DFT results

* O₂ on Pt(111) with 1/2 ML O*: the mean of r2SCAN and BEEF-vdW activation energy for O₂ dissociation 1.42 eV, reaction energy for dissociative O₂ adsorption 0.58 eV, initial work function before O₂ adsorbs 6.11 eV